Crystal; Symmetry; System; Functional; Remark; Overall reaction energy per atom removed [eV]
amorphous HfOF2 model; -; reaction Hf* + 4 F* + 4 C2H6(g) → Hf vacancy + Hf(C2H5)4(g) + 4 HF(g) at a top Hf atom (originally bonded to 6 F), 1.39 nm² slab cell; ωB97M-V//r2SCAN+rVV10; "r2SCAN+rVV10 missed its lab check on which materials etch; one site of one small amorphous model"; 13.01
GaF3(01-12) with one added GaF3 unit; -; reaction Ga* + 3 F* + 2 PMe3(g) → GaF3(PMe3)2(g) at the added Ga atom (originally bonded to 6 F), 2.01 nm² cell; ωB97M-V//r2SCAN+rVV10; not checked against measurements; 0.42
solid ZnCl2; Pna21; etch reaction ZnCl2(s) + 2 H(Me2amd)(g) → Zn(Me2amd)2(g) + 2 HCl(g) (Me2amd = N,N'-dimethylacetamidinate); rev-vdW-DF2//r2SCAN+rVV10; only r2SCAN+rVV10 has a lab check's verdict; 2.57
fluorinated Y2O3(111) surface of the bixbyite phase at a F coverage of 3.1 nm⁻²; -; reaction Y* + 3 F* + Ga(NMe2)3(g) → Y vacancy + YF2(NMe2)(g) + GaF(NMe2)2(g) at a top Y atom (originally bonded to 3 O and 3 F), 1.94 nm² slab cell; ωB97M-V//r2SCAN+rVV10; r2SCAN+rVV10 missed its lab check on which materials etch; 9.73
amorphous SiO2 with 1.4 free OH per nm²; -; reaction Si* + 4 Hhfac(g) → Si vacancy holding 4 H + Si(hfac)4(g) at a top Si atom (originally bonded to 4 O), 1.45 nm² slab cell; HSE06-D3(BJ)//r2SCAN+rVV10; "r2SCAN+rVV10 missed its lab check on which materials etch; a state may be metastable; another Si also takes a fifth neighbour, which the equation doesn't show; one patch of a glass that a learned potential made; the site is in a strained three-membered ring; the surface is metastable, as it has a lower form"; -1.20
amorphous ZrF4 model; -; reaction Zr* + 4 F* + 2 CO(g) → Zr vacancy + ZrF4(CO)2(g) at a top Zr atom (originally bonded to 6 F), 1.39 nm² slab cell; r2SCAN+rVV10; "not checked against measurements; one site of one small amorphous model"; 2.35
LaCl3(10-10); -; reaction La* + 3 Cl* + 2 CH3SH(g) → La vacancy + LaCl(SCH3)2(g) + 2 HCl(g) at a top La atom (originally bonded to 8 Cl), 1.96 nm² cell; r2SCAN+rVV10; this method missed its lab check on which materials etch; 6.63
β-ZrF4(100) with one added ZrF4 unit; -; reaction Zr* + 4 F* + 2 CO(g) → ZrF4(CO)2(g) at the added Zr atom (originally bonded to 6 F), 1.54 nm² slab cell; HSE06-D3(BJ)//r2SCAN+rVV10; not checked against measurements; 1.11
(111) surface of CdF2; -; reaction Cd* + 2 F* + NH3(g) → Cd vacancy + CdF2(NH3)(g) at a top Cd atom (originally bonded to 7 F), 1.50 nm² slab cell; RPBE//r2SCAN+rVV10; not checked against measurements; 1.87
(10-14) surface of MnCl2; -; reaction Mn* + 2 Cl* + 2 iPrOH(g) → Mn vacancy + Mn(OiPr)2(g) + 2 HCl(g) at a top Mn atom (originally bonded to 5 Cl), 1.58 nm² slab cell; HSE06-D3(BJ)//r2SCAN+rVV10; r2SCAN+rVV10 missed its lab check on which materials etch; 4.85
bulk MgF2; P42/mnm; etch reaction MgF2(s) + 2 CH3OH(g) → Mg(OCH3)2(g) + 2 HF(g); r2SCAN+rVV10; -; 5.72
fluorinated m-ZrO2(-111) with 18.0 F/nm²; -; "reaction Zr* + 4 F* + 4 HCOOH(g) → Zr vacancy + Zr(HCOO)4(g) + 4 HF(g) at a top Zr atom (originally bonded to 6 F; already out on the surface, 6.4 Å from its lattice site), rebuilt surface, 1.33 nm² simulation cell"; rev-vdW-DF2//r2SCAN+rVV10; "r2SCAN+rVV10 missed its lab check on which materials etch; the last uptake includes an O atom's return to its site; the surface has many rebuilt forms, and lower ones may exist; the surface is metastable, as it has a lower form"; 3.05
(10-14) surface of MgCl2; -; reaction Mg* + 2 Cl* + 2 Hacnac(g) → Mg vacancy + Mg(acnac)2(g) + 2 HCl(g) (acnac = 4-iminopent-2-en-2-olate) at a top Mg atom (originally bonded to 5 Cl), 1.56 nm² slab cell; RPBE//r2SCAN+rVV10; r2SCAN+rVV10 missed its lab check on which materials etch; 1.74
YF3(010); -; reaction Y* + 3 F* + 3 HBr(g) → Y vacancy + YBr3(g) + 3 HF(g) at a top Y atom (originally bonded to 8 F), 1.66 nm² cell; rev-vdW-DF2//r2SCAN+rVV10; r2SCAN+rVV10 missed its lab check on which materials etch; 5.81
five-coordinate site of α-AlF3(01-12); -; reaction Al* + 3 F* + 3 CH3SH(g) → Al vacancy + Al(SCH3)3(g) + 3 HF(g) at a top Al atom (originally bonded to 5 F), 1.92 nm² slab cell; ωB97M-V//r2SCAN+rVV10; r2SCAN+rVV10 missed its lab check on which materials etch; 7.76
β-PbF2(111); -; reaction Pb* + 2 F* + SiH4(g) → Pb vacancy + PbHF(g) + SiH3F(g) at a top Pb atom (originally bonded to 7 F), 1.35 nm² cell; ωB97M-V//r2SCAN+rVV10; "r2SCAN+rVV10 missed its lab check on which materials etch; may include a rearrangement of the surface; the vacancy's form may be peculiar to r2SCAN+rVV10"; 2.90
(110) surface of ZnF2; -; reaction Zn* + 2 F* + 2 PMe3(g) → Zn vacancy + ZnF2(PMe3)2(g) at a top Zn atom (originally bonded to 5 F), 1.65 nm² slab cell; ωB97M-V//r2SCAN+rVV10; not checked against measurements; 2.01
bulk CuCl; F-43m; etch reaction CuCl(s) + CH3OH(g) → Cu(OCH3)(g) + HCl(g); ωB97M-V//r2SCAN+rVV10; only r2SCAN+rVV10 has a lab check's verdict; 3.80
solid CuBr; F-43m; etch reaction CuBr(s) + TMEDA(g) → CuBr(TMEDA)(g) (TMEDA = tetramethylethylenediamine); HSE06-D3(BJ)//r2SCAN+rVV10; only r2SCAN+rVV10 has a lab check's verdict; 0.59
ScF3(100) at its sixfold site; -; reaction Sc* + 3 F* + 2 NH3(g) → Sc vacancy + ScF3(NH3)2(g) at a top Sc atom (originally bonded to 6 F), 1.62 nm² cell; RPBE//r2SCAN+rVV10; "not checked against measurements; includes a rearrangement of the surface; the vacancy's form may be peculiar to r2SCAN+rVV10"; 2.24
(111) surface of SrF2; -; reaction Sr* + 2 F* + 2 NH3(g) → Sr vacancy + SrF2(NH3)2(g) at a top Sr atom (originally bonded to 7 F), 1.29 nm² slab cell; ωB97M-V//r2SCAN+rVV10; not checked against measurements; 5.20
(111) surface of CaF2; -; reaction Ca* + 2 F* + 2 CO(g) → Ca vacancy + CaF2(CO)2(g) at a top Ca atom (originally bonded to 7 F), 1.52 nm² slab cell; RPBE//r2SCAN+rVV10; not checked against measurements; 4.26
(111) surface of nickel with one adatom; -; reaction Ni* + HCOOH(g) → Ni(HCOO)(g) + 0.5 H2(g) at the added Ni atom (originally bonded to 3 Ni), 1.30 nm² slab cell; RPBE//r2SCAN+rVV10; not checked against measurements; 1.86
(100) surface of HfF4 with one extra HfF4 unit; -; reaction Hf* + 4 F* + HNMe2(g) → HfF3(NMe2)(g) + HF(g) at the added Hf atom (originally bonded to 6 F), 1.52 nm² slab cell; HSE06-D3(BJ)//r2SCAN+rVV10; r2SCAN+rVV10 missed its lab check on which materials etch; 2.73